DFT results

Formula  Theory  Shortest C–Co bond length between adsorbate and surface [Å]  Shortest N–Co bond length between adsorbate and surface [Å]  Length of the longest C-C bond within the adsorbed species [Å]  Longest intra-adsorbate C-N bond length [Å]
CH₃CH(CH)NC(CH₃)NCH(CH)CH₃* on Co(0001)  rev-vdW-DF2  1.92  1.97  1.54  1.49